ruthenium cluster (n = 2) on a bare theta-phase TaN(0001) substrate with an tantalum-terminated surface, most stable horizontal arrangement by GGA-PBEsol → shortest Ru-Ru distance within the cluster 2.98 Å, shortest distance to a surface Ta atom 2.44 Å, net Bader charge on the cluster -1.50 e, net Hirshfeld spin moment on the cluster 0.0 μB, adhesion energy against the free cluster frozen in this shape (positive if bound) 13.64 eV
GaN(10-10)-supported Ru_6 cluster (bare support), most stable horizontal arrangement by r2SCAN+rVV10 (remark: the flat form isn't level) → shortest Ru-Ru distance within the cluster 2.21 Å, shortest distance to a surface N atom 1.96 Å, net Bader charge on the cluster 0.58 e, net Hirshfeld spin moment on the cluster 1.8 μB, adhesion energy against the free cluster frozen in this shape (positive if bound) 11.70 eV